Computed values

With r2SCAN+D3(BJ), we obtain for ZnCd3Te3Se (space group R3m, no. 160) a hole effective mass (harmonic mean over directions) of 0.248 m0.